- complex of added sulfur and a trivalent silicon center (back-bonded to three C) near the interface in SiO₂-covered polar-face 4H-SiC, depth 0.8 Å in the 4H-SiC, SiO₂ on Si-face (0001), interface 1: HSE06 (remark: one site in one model; a lower structure may be missing; the passivant also bonds to other atoms; its rebonding leaves an atom further out short of a bond; this method missed its lab check) (0/-1) charge transition level above the VBM of 4H-SiC 1.32 eV